First-principles data

Within PBEsol, hexagonal ordered Mo0.5W0.5N2 (space group P-6m2) (2/2 superlattice) is found to have an average volume per atom of 9.4 Å3/atom.